Compound  Space group  Functional  Remark  Energy of mixing from Fr2ScAgCl6 and K2ScAgCl6 in the Fm-3m structure [meV/atom]
FrKScAgCl6  F-43m  PET-MAD-S 1.6 (machine-learned potential)  doubtful: the cell and its end members may not have kept one structure  -7.301